First-principles data

* ruthenium monoboride in P6̄m2, vanadium dopant on a Ru site, sublattice concentration 1/18: r²SCAN unit-cell edge length a 2.856 angstrom, lattice parameter c 2.846 angstrom, mean distance between the dopant and its 6 nearest neighbours 2.205 angstrom, lattice volume change on a per-atom basis 0.019 %
* PbCO2Cl in C2/m, P substituting for C, 1 in 8: HSE unit-cell edge length a 6.017 angstrom, b-axis length 6.024 angstrom, lattice parameter c 9.597 angstrom, lattice volume change on a per-atom basis -0.087 %
* infinite-layer CaCuO₂, W dopant on a Cu site (W(Cu)), sublattice concentration 1/8: r²SCAN unit-cell edge length a 3.893 angstrom, lattice parameter c 3.167 angstrom, mean distance between the dopant and its 4 nearest neighbours 1.873 angstrom, lattice volume change on a per-atom basis 3.227 %
* Ag2SnGeBr6 in R3: r²SCAN unit-cell edge length a 7.406 angstrom, lattice parameter c 20.48 angstrom
* intermetallic FeCo₄Ni₃ in R3m: GGA-PBEsol unit-cell edge length a 2.450 angstrom, lattice parameter c 48.40 angstrom, ρ_calc 9.259 g/cm^3, average nearest-neighbor distance ⟨dNN⟩ 2.444 angstrom, minimum distance between any two atoms 2.424 angstrom
* cobalt distannide in I4/mcm: r²SCAN unit-cell edge length a 6.311 angstrom, lattice parameter c 5.427 angstrom; vs lab value: a = 6.361, c = 5.45 Å (tetragonal)
* intermetallic ThPdPb in F4̄3m, Ir dopant on a Pd site (Ir(Pd)), sublattice concentration 1/8: r²SCAN unit-cell edge length a 6.839 angstrom, mean distance between the dopant and its 8 nearest neighbours 2.941 angstrom, lattice volume change on a per-atom basis 0.007 %
* Rh2Pt7 in P-31m: r²SCAN unit-cell edge length a 4.788 angstrom, lattice parameter c 6.776 angstrom
* 2H-NbSe2 in P63/mmc, Pt substituting for Nb, 1 in 8: rVV10 unit-cell edge length a 3.483 angstrom, lattice parameter c 13.00 angstrom, mean distance between the dopant and its 6 nearest neighbours 2.675 angstrom, lattice volume change on a per-atom basis -1.171 %
* Ta₂WSe₄Te₂ in P3m1, As dopant on a Se site (As(Se)) (site 2 of 4), sublattice concentration 1/16: r2SCAN+rVV10 unit-cell edge length a 3.477 angstrom, lattice parameter c 20.70 angstrom, mean distance between the dopant and its 3 nearest neighbours 2.562 angstrom, lattice volume change on a per-atom basis 0.050 %
* PtPd₅GeSi₂ in Amm2, Zn dopant on a Pd site (Zn(Pd)) (site 3 of 3), sublattice concentration 1/20: r²SCAN unit-cell edge length a 3.495 angstrom, b-axis length 11.38 angstrom, lattice parameter c 6.604 angstrom, mean distance between the dopant and its 11 nearest neighbours 2.732 angstrom, lattice volume change on a per-atom basis -0.413 %
* intermetallic BaAgSn in P2₁3: GGA-PBEsol unit-cell edge length a 7.258 angstrom, ρ_calc 6.322 g/cm^3, average nearest-neighbor distance ⟨dNN⟩ 2.950 angstrom, minimum distance between any two atoms 2.654 angstrom
* Ti₃Al₃Si₂C₄ in P3̄m1: r²SCAN unit-cell edge length a 3.061 angstrom, lattice parameter c 17.63 angstrom
* ordered GaP₀.₅Sb₀.₅ in C2/m: GGA-PBEsol unit-cell edge length a 6.340 angstrom, b-axis length 3.679 angstrom, lattice parameter c 7.107 angstrom, ρ_calc 6.159 g/cm^3, average nearest-neighbor distance ⟨dNN⟩ 2.618 angstrom, β (conventional cell) 108.1 deg
* merenskyite (palladium ditelluride), Be dopant on a Pd site (Be(Pd)), sublattice concentration 1/9: r²SCAN unit-cell edge length a 4.044 angstrom, lattice parameter c 5.234 angstrom, mean distance between the dopant and its 6 nearest neighbours 2.642 angstrom, lattice volume change on a per-atom basis -1.010 %
* Al4PAs3 in P3m1, Si substituting for As (site 2 of 3), 1 in 12: r²SCAN unit-cell edge length a 3.962 angstrom, lattice parameter c 13.13 angstrom, mean distance between the dopant and its 4 nearest neighbours 2.443 angstrom, lattice volume change on a per-atom basis 0.147 %
* PbCd₃Se₂Te₂ in Cm, Cl dopant on a Se site (Cl(Se)) (4-fold site), sublattice concentration 1/8: r²SCAN unit-cell edge length a 16.16 angstrom, b-axis length 4.516 angstrom, lattice parameter c 7.742 angstrom, mean distance between the dopant and its 4 nearest neighbours 2.858 angstrom, lattice volume change on a per-atom basis 0.524 %
* manganese gallium germanide MnGaGe in P4/nmm, Pt dopant on a Ga site (Pt(Ga)), sublattice concentration 1/8: GGA-PBEsol unit-cell edge length a 3.850 angstrom, lattice parameter c 5.850 angstrom, mean distance between the dopant and its 9 nearest neighbours 2.625 angstrom, lattice volume change on a per-atom basis 0.295 %
* Y3Rh2AuIn3 in P-62m, Cd substituting for In, 16.7% Cd: r²SCAN (remark: doubtful: the k-mesh, or the interpolation on it, may be too coarse) unit-cell edge length a 7.628 angstrom, lattice parameter c 3.877 angstrom
* wurtzite cadmium(II) selenide, Si dopant on a Se site (Si(Se)), sublattice concentration 1/18: r²SCAN unit-cell edge length a 4.338 angstrom, lattice parameter c 7.084 angstrom, mean distance between the dopant and its 4 nearest neighbours 2.606 angstrom, lattice volume change on a per-atom basis 0.004 %
* tantalum niobium boride Ta₂NbB₆ in P3̄1m, Zr dopant on a Ta site (Zr(Ta)), sublattice concentration 1/6: r²SCAN unit-cell edge length a 5.371 angstrom, lattice parameter c 3.339 angstrom, mean distance between the dopant and its 12 nearest neighbours 2.461 angstrom, lattice volume change on a per-atom basis 1.250 %
* rhombohedral diantimony tritelluride, Cu dopant on a Sb site (Cu(Sb)), 7.14% Cu doping: r2SCAN+rVV10 unit-cell edge length a 4.242 angstrom, lattice parameter c 31.29 angstrom, mean distance between the dopant and its 6 nearest neighbours 3.214 angstrom, lattice volume change on a per-atom basis -0.938 %
* rutile-type ruthenia, P dopant on a Ru site (P(Ru)), 25% P doping: r²SCAN unit-cell edge length a 4.610 angstrom, lattice parameter c 2.858 angstrom, mean distance between the dopant and its 6 nearest neighbours 1.823 angstrom
* Zn₇S₆Te in Cm: HSE unit-cell edge length a 16.98 angstrom, b-axis length 3.914 angstrom, lattice parameter c 9.570 angstrom
* cerium rhodium silicide CeRh₂Si₂ in I4/mmm, Ag dopant on a Rh site (Ag(Rh)), sublattice concentration 1/10: GGA-PBEsol unit-cell edge length a 4.050 angstrom, lattice parameter c 10.06 angstrom, mean distance between the dopant and its 4 nearest neighbours 2.498 angstrom, lattice volume change on a per-atom basis 0.910 %
* hexagonal zirconium(II) oxide, La dopant on a Zr site (La(Zr)) (6-fold site), sublattice concentration 1/18: r²SCAN unit-cell edge length a 5.347 angstrom, lattice parameter c 3.201 angstrom, mean distance between the dopant and its 6 nearest neighbours 2.422 angstrom, lattice volume change on a per-atom basis 2.665 %
* CoPd2Al3 in P4/mmm: r²SCAN unit-cell edge length a 2.930 angstrom, lattice parameter c 9.294 angstrom, ρ_calc 7.339 g/cm^3, average nearest-neighbor distance ⟨dNN⟩ 2.562 angstrom, minimum distance between any two atoms 2.479 angstrom
* AgGaPtO4 in Imma, Cd substituting for Ag, 1 in 4: r²SCAN unit-cell edge length a 6.005 angstrom, b-axis length 6.512 angstrom, lattice parameter c 8.674 angstrom, mean distance between the dopant and its 4 nearest neighbours 2.185 angstrom, lattice volume change on a per-atom basis 0.214 %
* ordered Mg₀.₅Zn₀.₅GaAlO₄ in Imm2: HSE unit-cell edge length a 5.768 angstrom, b-axis length 5.847 angstrom, lattice parameter c 8.235 angstrom
* Cd₃PI₃ in Pm, Ag dopant on a Cd site (Ag(Cd)) (site 2 of 3), sublattice concentration 1/12: HSE unit-cell edge length a 7.330 angstrom, b-axis length 4.490 angstrom, lattice parameter c 7.852 angstrom, average distance from the dopant site to its nearest neighbor 2.539 angstrom, lattice volume change on a per-atom basis -1.099 %
* hexagonal β-CuCNS, Ni dopant on a Cu site (Ni(Cu)), sublattice concentration 1/8: r²SCAN unit-cell edge length a 3.762 angstrom, lattice parameter c 10.92 angstrom, average distance from the dopant site to its nearest neighbor 1.855 angstrom, lattice volume change on a per-atom basis -1.345 %
* Ga₁₄SiAl₅B₅As₂₅ in Cm: GGA-PBEsol unit-cell edge length a 12.81 angstrom, b-axis length 19.38 angstrom, lattice parameter c 9.489 angstrom